| crystal | space group | case | theory | remark | result | lab value |
|---|---|---|---|---|---|---|
| BaAl2S4(100) slab | #97 | d_slab = 15.3 Å | DFT-LDA | - | calculated minimum direct band gap 3.203 eV | bulk BaAl2S4 (cubic, Pa-3): band gap = 4.1 eV |
| ScZr3Cu4(110) slab | #123 | d_slab = 4.5 Å | DFT (PBEsol) | - | DOS near EF (about ±0.2 eV) 1.238 states/eV per atom | - |
| Si7C4Ge3 | R3 | - | RS-DDH | - | calculated largest energy gap near the Fermi level 1.084 eV; calculated occupied-unoccupied gap 1.084 eV | - |
| Sr2CN2F2 | P-3m1 | (11-20) surface, 10.0 Å film | HSE06 hybrid DFT | - | avg. NN distance rNN 1.913 Å; vertical distance between the film's topmost and bottommost nuclei 8.076 Å; smallest interatomic separation 1.225 Å | - |
| Sr4TiCoO8 | #65 | N_O center (next to 1 Co), on 1 of 16 sublattice sites | HSE06 hybrid DFT | - | a-axis lattice constant 5.414 Å; unit cell dimension b 12.48 Å; length of lattice vector c 5.413 Å; average distance from the impurity site to its closest neighbour 1.733 Å; relative change in mean atomic volume 1.193 % | - |
| Ti5NbRu6 | Immm | neutral Ti-on-Ru antisite (next to 1 Nb and 7 Ti), 24-atom cell, from the pure elements | DFT (PBEsol) | - | formation enthalpy 1.2 eV | - |
| V2MoAl | #131 | Ta_Mo center, on 1 of 8 sublattice sites | r2SCAN+rVV10 | - | substitution energy 0.4 eV | - |
| Ta10CuPd | #2 | - | r2SCAN meta-GGA | - | volume 17 Å³ per atom | - |
| TiTaCo2Al4 | #25 | - | BEEF-vdW | - | DOS near EF (about ±0.4 eV) 0.562 states/eV per atom | - |
| Nb5S4 | #87 | P_S center, on 1 of 12 sublattice sites | r2SCAN meta-GGA | - | DOS near EF (about ±0.4 eV) 0.468 states/eV per atom | - |
| Rh3Zn | #139 | neutral O_i center, periodic cell with 32 atoms | r2SCAN meta-GGA | - | maximum host-atom displacement Δr_max 0.385 Å | - |
| IrCo2Al(110) slab | #123 | d_slab = 9.2 Å | DFT (PBEsol) | - | DOS near EF (about ±0.2 eV) 1.336 states/eV per atom; spin polarization near the Fermi level -9.71 %; largest local spin magnetic moment μ_spin 0.783 μB | - |
| ZnCdHgS3 | #9 | - | rev-vdW-DF2 | doubtful: it includes the strain energy of another functional's geometry | formation energy from the elements -0.6 eV atom⁻¹ | - |
| Ca2TeCl2 | #164 | Sb_Te center, on 1 of 6 sublattice sites | r2SCAN meta-GGA | doubtful | net μ_spin per cell 1 μB | - |
| InSnBi(110) slab | #216 | d_slab = 5.2 Å | r2SCAN meta-GGA | - | surface formation energy 0.2 J m-2 | - |
| Ca2LaAu2 | - | film with its surfaces parallel to the (101) planes, about 8 Å thick, orientation given in the ordered crystal's axes, with barium in place of the outermost calcium | DFT (PBEsol) | - | avg. NN distance rNN 2.949 Å; out-of-plane distance between the outermost atoms 7.433 Å; distance from a substituent to the closest unsubstituted atom of the slab 3.269 Å | - |
| In2Al4P3Sb3 | #156 | Cd_In center (next to 3 P and 1 Sb), on 1 of 8 sublattice sites | SOGGA11 | doubtful | net μ_spin per cell 0.479 μB; largest local spin magnetic moment μ_spin 0.036 μB | - |
| HfTi2PtAu2Al3 | #38 | - | PBEsol+DMFT | - | calculated E_gap 0.0 eV | - |
| ordered Mg0.5Zn0.5SiP2 | #82 | - | r2SCAN meta-GGA | - | G_VRH 46.78 GPa; VRH-averaged elastic modulus E 118.7 GPa; C11 132.2 GPa; C12 59.22 GPa; C13 67.13 GPa; C33 120.2 GPa | - |
| MoRu6 | C2/m | - | optB88-vdW | doubtful: it includes the strain energy of another functional's geometry | formation energy from the elements 0.1 eV atom⁻¹ | - |
| Cu2VS4 | - | As_S center in a sheet, on 1 of 16 sublattice sites | r2SCAN meta-GGA | doubtful | WF 6.0 eV | - |
| Nb6WRh | I4/mmm | (100) surface, 4.6 Å film | DFT (PBEsol) | - | DOS near EF (about ±0.2 eV) 1.364 states/eV per atom | - |
| Cs3ClBr2 | #164 | - | DFT-LDA | doubtful: it includes the strain energy of another functional's geometry | formation energy from the elements -2.0 eV atom⁻¹ | - |
| Zr2S3OI4 | #1 | - | DFT-LDA | doubtful: it includes the strain energy of another functional's geometry | mixing enthalpy with respect to P-1 ZrS2I2 and P-1 ZrO2I2 -25.17 meV atom⁻¹ | - |